Calculated properties

compound & symmetry & functional & magnetic moment per atom [Bohr magnetons per atom] \\
\hline
MgCdS$_{2}$ & P4$_{1}$2$_{1}$2 & HSE06 & 0.00 \\
PbHf$_{7}$O$_{16}$ & P1 & r²SCAN & 0.00 \\
PdAlO$_{4}$ & Cmmm & r²SCAN & 0.15 \\
Ca$_{3}$MgTe$_{4}$ & I4/mmm & r2SCAN+rVV10 & 0.00 \\